We ran harmonic transition-state theory on optB88-vdW//rev-vdW-DF2 on the elementary step MoO$_{2}$Cl$_{2}$* → MoO$_{2}$Cl* + Cl* on O-covered Mo(110) with 10.7 preadsorbed O atoms per nm² (in-plane cell area 1.12 nm²) (remark: the same calculation in rev-vdW-DF2 missed its lab check on clean surfaces' barriers; the layer rearranges into a higher form than its reference, and a lower one may exist; an adsorbed state may be short-lived; it may split as it lands; the layer has a lower arrangement that the search missed; the barrier may be far too high, as the path may not begin at the reactant's lowest pose; no saddle was found on the path; may be too fast, as any rise to the separated fragments isn't counted) and found that its decadic logarithm of the forward rate coefficient in s⁻¹ at 200 °C is 3.7, its decadic logarithm of the forward rate coefficient in s⁻¹ at 300 °C is 5.3 and its decadic logarithm of the forward rate coefficient in s⁻¹ at 400 °C is 6.5. When the gas-phase reaction BBr3(NHMe2) → BBr3 + HNMe2 is calculated with ωB97M(2)//PBE0-D3(BJ) (remark: this method missed its lab check), the reaction enthalpy for bond cleavage at 298 K is 149.3 kJ mol⁻¹. When the reaction O-H* + Si2Cl6 → O-Si(SiCl3)Cl2* + HCl on a-SiO$_{2}$ with an OH site density of 4.1 sites/nm² (in-plane cell area 1.45 nm², pressure of the gas 10 Pa) is calculated with transition-state theory on r2SCAN+rVV10 (remark: this method missed its lab check on sticking probabilities; one patch of a glass that a learned potential made; the saddle may be that of another motion; the slab has a lower form), the log10 of the net rate per site in s⁻¹ at 150 °C, ignoring competing reactions is -2.6, the log10 of the net rate per site in s⁻¹ at 250 °C, ignoring competing reactions is -2.5, the log10 of the net rate per site in s⁻¹ at 350 °C, ignoring competing reactions is -2.3 and the log10 of the net rate per site in s⁻¹ at 450 °C, ignoring competing reactions is -2.2. When the model's 26 Hf atoms bonded to seven O in the amorphous HfO2 in a stack of amorphous HfO2 between TaN(001) electrodes is calculated with PBEsol on r2SCAN geometries (remark: atoms' shifts narrowly missed their lab check; one small model of the interface; the shift's zero is unsure by a few tenths of an eV; the frozen core made Hf's shifts 21% too large in test molecules), the average initial-state Hf 4f core-level shift relative to the mean line in amorphous HfO$_{2}$ 3 to 5.5 Å from the metal is 0.00 eV, the lowest Hf 4f binding energy shift in the initial-state approximation, relative to the average binding energy in amorphous HfO$_{2}$ at 3–5.5 Å from the metal is -0.53 eV and the maximum initial-state Hf 4f core-level shift relative to the mean line in amorphous HfO$_{2}$ 3 to 5.5 Å from the metal is 0.61 eV. When the etch step (*Si)2(*SiH)Si(OH) + HF(g) → (*Si)2SiF(OH) + *SiH2 (HF breaking the Si-Si dimer bond) on dimer-reconstructed Si(100)-(2×1) surface with each dimer atom capped by one H (surface area of 1.18 nm² per cell) is calculated with transition-state theory on ωB97M-V//r2SCAN+rVV10 with a CCSD(T) cluster correction (remark: r2SCAN+rVV10 missed its lab check on barriers), the common logarithm of the reaction frequency per free site in s⁻¹ at 25 °C, gas supplied at 1 Torr is -19.5, the common logarithm of the reaction frequency per free site in s⁻¹ at 250 °C, gas supplied at 1 Torr is -9.9, the common logarithm of the reaction frequency per free site in s⁻¹ at 600 °C, gas supplied at 1 Torr is -4.6, the log10 of the kinetic constant in s⁻¹ for the adsorbed molecule passing over the barrier at 25 °C is -17.2, the log10 of the kinetic constant in s⁻¹ for the adsorbed molecule passing over the barrier at 250 °C is -4.4 and the log10 of the kinetic constant in s⁻¹ for the adsorbed molecule passing over the barrier at 600 °C is 2.4. When the gas-phase DEA reaction GeBr$_{2}$I$_{2}$ + e⁻ → GeBrI$_{2}$⁻ + Br is calculated with r2SCAN-D4//ωB97X-D3(BJ) (remark: not checked against measurements), the 0 K thermochemical threshold energy is -0.77 eV. When an O atom (bonded to 3 Ga; 3.17 Å from the defect) at an O vacancy holding two H (charge +2; as one H on metal and a hydroxyl; the missing O was bonded to 3 Ga; nearest metals Ga at 1.8 Å, Ga at 1.9 Å, Ga at 2.2 Å, Ga at 2.8 Å and Ga at 2.9 Å) in non-crystalline Ga$_{2}$O$_{3}$ is calculated with HSE06 on r2SCAN geometries (remark: such values missed their lab check; a learned potential made the glass; the sign means little, as η is near 1), the nuclear quadrupole coupling constant C_Q of ¹⁷O is 5.64 MHz. We ran r2SCAN+rVV10 on wurtzite-type AlN with scandium substituted on 50% of the cation sites ((0001) film, in-plane biaxial strain -1%, a single quasi-random Al$_{24}$Sc$_{24}$N$_{48}$ configuration, best (lowest) unconstrained path found for reversing P in 48 f.u.) (remark: not checked against measurements) and found that its ΔE$_{sw}$ (switching barrier) is 49.6 meV per formula unit.